First-principles data

We ran GAM on Ta1 W1 (311) (Fd-3m, no. 227) (thickness t = 7.7 Å) and found that its density of states within about 0.2 eV of the Fermi energy is 1.047 states/eV per atom.
When TaVCo (Ima2) is calculated with HSEsol, the mean atomic volume is 13.5 Å³/atom.